First-principles data

Formula & Space group & Case & Method & Substitution energy [eV] \\
\hline
MoSi2-type Au2Al & I4/mmm & Cu substituting for Al, 1 in 9 & PBEsol & 1.02 \\